Computed values

Q: What does HSE12 give for the (010) face of Rb2Se5 in C2/m, #12 (12.7 Å film)?
A: The calculated bandgap energy is 1.88 eV.